Computed values

## reaction Ru(Me-amd)2(CO)2* → Ru(CH3NC(CH3)NCH2)(Me-amd)(CO)2* + H* on Ru(10-15) precovered with 10.6 B per nm², 1.69 nm² cell, Me-amd: N,N'-dimethylacetamidinate
RPBE//rev-vdW-DF2 results
remark: the barrier may be far too high, as the path may not begin at the reactant's lowest pose; the surface itself rearranges; the search may have missed a lower arrangement of the layer; it binds differently on the clean surface
energy of the transition state less that on the clean surface, both relative to the gas: 0.90 eV

## Si3H8(ads) → SiH3SiH2SiH2(ads) + H(ads) over Cp-precovered (1.9 per nm²) Co/Si-terminated CoSi(100), supercell area of 1.56 nm²
r2SCAN+rVV10//rev-vdW-DF2 results
remark: the same calculation in rev-vdW-DF2 missed its lab check on clean surfaces' barriers; the slab's lower magnetic state isn't used; the clean surface's cell may differ in width; the clean surface's value is doubtful
energy of the transition state less that on the clean surface, both relative to the gas: 0.43 eV

## Langmuir–Hinshelwood step TaBr5* + H* → TaBr4* + HBr* on H-precovered (17.2 H per nm²), Al-terminated Al3Ta(110), supercell area of 1.4 nm²
RPBE//rev-vdW-DF2 results
remark: the barrier may be too high, as the path starts above the reactants' lowest state; the layer rearranges into a higher form than its reference, and a lower one may exist; close to its periodic image, so may depend on the cell's size; the search may have missed a lower arrangement of the layer; may include a further rebuilding of the surface; the path's real top is probably higher; only an estimate, as no saddle converged; the clean surface's value is doubtful
energy of the transition state less that on the clean surface, both relative to the gas: 4.20 eV

## the reaction TiCl4* → TiCl3* + Cl* on Si-terminated C54-TiSi2(111) precovered with 17.6 H per nm², 1.36 nm² cell
RPBE//rev-vdW-DF2 results
remark: the layer has a lower arrangement that the search missed; the barrier may be too high, as the path starts above the reactants' lowest state; the surface itself rearranges; the search may have missed a lower arrangement of the layer; may include a further rebuilding of the surface; it binds differently on the clean surface
energy of the transition state less that on the clean surface, both relative to the gas: 0.74 eV

## formation of CHOH* and O* from HCOOH* on the Rh(111) slab with Cp preadsorbed at a surface density of 1.9 nm⁻², supercell area of 1.57 nm²
rev-vdW-DF2 results
remark: this method missed its lab check on clean surfaces' barriers; the clean surface's cell may differ in width
energy of the transition state less that on the clean surface, both relative to the gas: -0.06 eV

## the reaction Al(CH3)3* → Al(CH3)2* + CH3* on Al-terminated θ-CuAl2(001) precovered with 3.8 (Cp) per nm², 1.83 nm² cell
RPBE//rev-vdW-DF2 results
remark: the barrier may be far too high, as the path may not begin at the reactant's lowest pose; the surface itself rearranges; the layer rearranges into a higher form than its reference, and a lower one may exist; the search may have missed a lower arrangement of the layer; it binds differently on the clean surface; the clean surface's cell may differ in width
energy of the transition state less that on the clean surface, both relative to the gas: 2.16 eV

## reaction Ni(EtCp)2* → Ni(cyclo[C(CHCH3)CHCHCHCH])(EtCp)* + H* on Ni/Si-terminated NiSi(111) precovered with 2.6 Si per nm², supercell area of 1.54 nm²
rev-vdW-DF2 results
remark: this method missed its lab check on clean surfaces' barriers; the clean surface was searched harder than the layer
energy of the transition state less that on the clean surface, both relative to the gas: 0.39 eV

## the reaction Ir(EtCp)(chd)* → Ir(EtCp)* + chd* on Ir(211) precovered with 7.7 NH per nm², 1.82 nm² cell, chd: 1,3-cyclohexadiene
rev-vdW-DF2 results
remark: this method missed its lab check on clean surfaces' barriers; the barrier may be too high, as the path starts above the reactants' lowest state; it binds differently on the clean surface; the clean surface's value is doubtful
energy of the transition state less that on the clean surface, both relative to the gas: 3.41 eV

## the reaction CO2* → CO* + O* on Al-terminated RuAl(100) precovered with 11.2 CO per nm², 1.07 nm² cell
rev-vdW-DF2 results
remark: this method missed its lab check on clean surfaces' barriers; the layer rearranges into a higher form than its reference, and a lower one may exist; it binds differently on the clean surface
energy of the transition state less that on the clean surface, both relative to the gas: 1.55 eV

## reaction Ni(CH2CHCH2)2* → Ni(CH2CHCH2)* + CH2CHCH2* on the Al/Ni termination of NiAl(110) precovered by CH3 at 6.4 per nm², supercell area of 0.94 nm²
optB88-vdW//rev-vdW-DF2 results
remark: the same calculation in rev-vdW-DF2 missed its lab check on clean surfaces' barriers; the barrier may be far too high, as the path may not begin at the reactant's lowest pose; the layer rearranges into a higher form than its reference, and a lower one may exist; it binds differently on the clean surface
energy of the transition state less that on the clean surface, both relative to the gas: 1.41 eV

## reaction Mo(C6H6)* → Mo(cyclo[CCHCHCHCHCH])* + H* on Si-terminated Mo3Si(110) precovered with 17.7 Si per nm², supercell area of 1.35 nm²
RPBE//rev-vdW-DF2 results
remark: the barrier may be far too high, as the path may not begin at the reactant's lowest pose; the surface itself rearranges; the search may have missed a lower arrangement of the layer; the barrier may be too low, as DFT didn't follow the whole path; it binds differently on the clean surface
energy of the transition state less that on the clean surface, both relative to the gas: -0.50 eV

## bond-breaking step MoBr4* → MoBr3* + Br* on oxygen-precovered molybdenum (110), 10.7 O nm⁻², supercell area of 1.12 nm²
r2SCAN+rVV10//rev-vdW-DF2 results
remark: the same calculation in rev-vdW-DF2 missed its lab check on clean surfaces' barriers; the layer has a lower arrangement that the search missed; the layer rearranges into a higher form than its reference, and a lower one may exist; the clean surface's value is doubtful
energy of the transition state less that on the clean surface, both relative to the gas: 3.47 eV